DFT results

formula & system & functional & remark & result \\
\hline
gas-phase dissociative electron attachment e⁻ + InCl2(dmae) → InCl2 + dmae⁻ & dmae: 2-dimethylaminoethoxo & ωB97M-V//ωB97X-D3(BJ) & not checked against measurements & E_th (thermochemical, 0 K) 2.29 eV \\
gaseous GeF4(NMe3) & name: tetrafluoro(trimethylamine)germanium & binary-encounter-Bethe (BEB) theory on Hartree-Fock orbitals with an ωB97M-V threshold & not checked against measurements & peak total electron-impact ionisation cross-section 15.1 Å²; electron energy at the ionization cross section maximum 98 eV \\
amorphous InGaZnO4 cooled from the melt at 3 K/ps & Zn atom (bonded to 4 O; 3.47 Å from the defect) at an O vacancy (charge 0; the missing O was bonded to 1 Ga and 2 Zn; nearest metals Zn at 1.5 Å, Ga at 1.7 Å, Zn at 1.9 Å, Zn at 3.2 Å and Zn at 3.5 Å) & r2SCAN meta-GGA & not checked against measurements; a learned potential made the glass; with the core hole its sign may differ & initial-state zinc 1s core-electron binding energy minus its mean value in the film without defects 0.12 eV; initial-state contribution to the Zn 1s binding energy shift, referenced to the same atom with no defect present -0.04 eV \\
Si substituting for Al at the Σ5 (310)[001] symmetric tilt grain boundary in RuAl with the CsCl structure & substitutional at an Al site 2.6 Å from the GB plane, one solute per 0.84 nm² & r2SCAN meta-GGA & not checked against measurements & energy of the segregated solute minus that of the solute on a substitutional site in bulk RuAl 0.20 eV \\
the reaction MoH(Cp)* → MoH* + (Cp)* on Si-terminated Mo3Si(110) & - & r2SCAN+rVV10//rev-vdW-DF2 & this method puts whole depositions too far uphill & Δ_rE for separately adsorbed species 2.10 eV \\
gas-phase ion-pair formation e⁻ + SiPhCl2 → SiPhCl⁺ + Cl⁻ + e⁻ & - & r2SCAN-D4//ωB97X-D3(BJ) & not checked against measurements & E_th (thermochemical, 0 K) 7.87 eV \\
bare α-quartz SiO2(0001), closed by siloxane bridges & reaction SiMe3(NMe2) → SiMe3* + NMe2* (dissociative adsorption), 1.44 nm² cell & r2SCAN+rVV10 & not checked against measurements & energy of adsorption before reaction, with negative values for bound states -0.50 eV \\
gaseous FeOF & name: fluorooxoiron & binary-encounter-Bethe (BEB) theory on Hartree-Fock orbitals with an ωB97M-V threshold & not checked against measurements; its ionization threshold is unsure; Hartree-Fock's electronic state may differ from DFT's; a ground state's spin is unsure & k_ion (Maxwellian electrons, k_BT = 2 eV) 2.6e-17 m³/s; k_ion (Maxwellian electrons, k_BT = 3 eV) 3.4e-16 m³/s; k_ion (Maxwellian electrons, k_BT = 5 eV) 3.3e-15 m³/s; k_ion (Maxwellian electrons, k_BT = 10 eV) 2.3e-14 m³/s \\